{"compound": "single Ag atom on freestanding pristine monolayer GaSe", "method": "r2SCAN+rVV10", "remark": "not checked against measurements", "barrier to cross the sheet from its landing position [eV]": 1.20}
{"compound": "gaseous CClBr3", "system": "name: tribromochloromethane", "method": "ωB97M-V//ωB97X-D3(BJ)", "remark": "the ion is at best metastable", "ΔE for cation relaxation from the neutral equilibrium structure to a rearranged structure [eV]": -0.35}
{"compound": "a-In-Ga-O (cation ratio In:Ga = 3:1)", "system": "Ga atom (bonded to 4 O; 3.44 Å from the defect) at an O vacancy holding two H (charge +2; as one H on metal and a hydroxyl; the missing O was bonded to 2 In and 2 Ga; nearest metals Ga at 2.0 Å, In at 2.2 Å, Ga at 2.2 Å, In at 2.7 Å and Ga at 3.4 Å)", "method": "r²SCAN", "remark": "not checked against measurements; a learned potential made the glass; without the cell's charged background, about 0.2 eV higher per unit of positive charge; with the core hole its sign may differ", "initial-state Ga 1s core-level shift (CLS) from the mean Ga binding energy in the defect-free film [eV]": 0.11, "Ga 1s binding energy shift without final-state effects, relative to the same atom in the absence of the defect [eV]": 0.12}
{"compound": "the reaction SiH2N(CH3)2* → SiHN(CH3)2* + H* on Si-terminated tetragonal WSi2(112)", "method": "rev-vdW-DF2", "remark": "not checked against measurements; the surface itself rearranges", "ΔE_rxn (species adsorbed separately) [eV]": -0.09}